With PBEsol, we obtain for CuInSn (P4mm) an electronic DOS in a window of about ±0.2 eV centered on the Fermi energy of 0.412 states/eV per atom.
With r2SCAN, we obtain for Ag2AuSn (P3m1) (on the lattice of Ag2CuSn) an electronic DOS in a window of about ±0.2 eV centered on the Fermi energy of 0.325 states/eV per atom.
With AM05, we obtain for ScNbMnFe (P4_2/mmc) (under biaxial strain of +4.5% in the (001) plane) an electronic DOS in a window of about ±0.2 eV centered on the Fermi energy of 0.952 states/eV per atom, a spin polarization near E_F of -52.36 %, a highest spin moment of any atom of 0.634 μB, a strain energy E_s of 55.92 meV per atom and a half-trace of the in-plane stress tensor (compression negative) of 13.40 GPa.
With optB88-vdW, we obtain for Ta2PdNiSi4 (Pm) an electronic DOS in a window of about ±0.2 eV centered on the Fermi energy of 0.423 states/eV per atom.
With r2SCAN, we obtain for MgTaCo6 (P4/mmm) an electronic DOS in a window of about ±0.2 eV centered on the Fermi energy of 0.487 states/eV per atom, a spin polarization near E_F of -76.83 %, a shear modulus (VRH average) of 76.86 GPa, a VRH Young's modulus of 201.9 GPa, a C11 of 224.4 GPa and a C12 of 182.2 GPa.
Calculations on TaTi2Se4Te2 (P3m1) (under biaxial strain of +2% in the (0001) plane, other dimensions fixed) with rMS-RPBEl (remark: doubtful: the average over energy may be far from the value at the Fermi level itself, and can even change the other way) yield an electronic DOS in a window of about ±0.2 eV centered on the Fermi energy of 0.716 states/eV per atom.
With r2SCAN, we obtain for ordered PtNiGe0.5Si0.5 (P4mm) an electronic DOS in a window of about ±0.2 eV centered on the Fermi energy of 0.122 states/eV per atom, a shear modulus (VRH average) of 63.22 GPa, a VRH Young's modulus of 172.7 GPa, a C11 of 275.4 GPa, a C12 of 179.9 GPa and a C13 of 165.8 GPa.
Calculations on Rh4Fe (R-3m) with LDA yield an electronic DOS in a window of about ±0.2 eV centered on the Fermi energy of 1.304 states/eV per atom, a spin polarization near E_F of -3.22 % and a highest spin moment of any atom of 2.489 μB.
With r²SCAN+SOC, we obtain for Hf3V3GeSi2 (P-62m) an electronic DOS in a window of about ±0.2 eV centered on the Fermi energy of 0.730 states/eV per atom, a highest spin moment of any atom of 1.540 μB and a maximum absolute site-resolved orbital moment m_orb of 0.053 μB.
With HSE06, we obtain for YPt2Ge2 (P4/nmm) (at 3 GPa) (remark: doubtful: the cell's symmetry or starting geometry may have kept it from a lower structure) an electronic DOS in a window of about ±0.2 eV centered on the Fermi energy of 0.383 states/eV per atom.
With r2SCAN, we obtain for ordered Ta0.625Nb0.375 (P4/mmm) (under biaxial strain of +1.5% in the (001) plane) an electronic DOS in a window of about ±0.2 eV centered on the Fermi energy of 1.411 states/eV per atom and a half-trace of the in-plane stress tensor (compression negative) of 3.931 GPa.
With r2SCAN, we obtain for RhSi (rhodium monosilicide) (C2/m) an electronic DOS in a window of about ±0.2 eV centered on the Fermi energy of 0.187 states/eV per atom and a ⟨v_F⟩ of 4.449 10⁵ m/s.
With r2SCAN, we obtain for Sr2IrPt3In4 (P-4m2) an electronic DOS in a window of about ±0.2 eV centered on the Fermi energy of 0.452 states/eV per atom.
Calculations on Ta5Se4 (I4/m) with r²SCAN+D3(BJ) yield an electronic DOS in a window of about ±0.2 eV centered on the Fermi energy of 0.466 states/eV per atom.
With r2SCAN, we obtain for CrCo3 (Pm-3m) an electronic DOS in a window of about ±0.2 eV centered on the Fermi energy of 1.384 states/eV per atom, a ⟨v_F⟩ of 2.152 10⁵ m/s, a shear modulus (VRH average) of 165.5 GPa, a VRH Young's modulus of 417.8 GPa, a C11 of 449.5 GPa and a C12 of 214.1 GPa.
Calculations on TiWN2 (P3m1) (uniaxially strained by +0.8% along [1-100]) with PBEsol yield an electronic DOS in a window of about ±0.2 eV centered on the Fermi energy of 0.608 states/eV per atom, a strain energy E_s of 0.316 meV per atom and a uniaxial stress (tension positive) of 1.202 GPa.
Calculations on ScBiO2 (R-3m) (with the lattice vectors of LuBiO2) with SCAN yield an electronic DOS in a window of about ±0.2 eV centered on the Fermi energy of 0.110 states/eV per atom.
Calculations on ZrS (zirconium monosulfide) (P4/nmm) (uniaxially strained by +1% along [100]) with LAK yield an electronic DOS in a window of about ±0.2 eV centered on the Fermi energy of 0.634 states/eV per atom and a ⟨v_F⟩ of 4.719 10⁵ m/s.
Calculations on BaBiO3 (Pm-3m) (at 2 GPa) with r2SCAN yield an electronic DOS in a window of about ±0.2 eV centered on the Fermi energy of 0.150 states/eV per atom, a shear modulus (VRH average) of 66.89 GPa, a VRH Young's modulus of 171.5 GPa, a C11 of 251.8 GPa, a C12 of 70.91 GPa and a C44 of 54.57 GPa.
With r2SCAN, we obtain for YFe2GeP (I4mm) an electronic DOS in a window of about ±0.2 eV centered on the Fermi energy of 0.517 states/eV per atom.
Calculations on CoGaAl2 (Cmcm) (under biaxial strain of -3% in the (010) plane, other dimensions fixed) with HSE06 yield an electronic DOS in a window of about ±0.2 eV centered on the Fermi energy of 0.204 states/eV per atom, a strain energy E_s of 21.40 meV per atom and a half-trace of the in-plane stress tensor (compression negative) of -9.011 GPa.
Calculations on Cu3AgIn5 (I-4m2) with WC yield an electronic DOS in a window of about ±0.2 eV centered on the Fermi energy of 0.315 states/eV per atom.
Calculations on FeRh3Ni3 (I4mm) with HSE06 (remark: doubtful: the cell isn't fully relaxed) yield an electronic DOS in a window of about ±0.2 eV centered on the Fermi energy of 0.561 states/eV per atom, a spin polarization near E_F of -52.87 % and a highest spin moment of any atom of 3.509 μB.
With BEEF-vdW, we obtain for Ba2IrHgN (P4/mmm) an electronic DOS in a window of about ±0.2 eV centered on the Fermi energy of 0.535 states/eV per atom.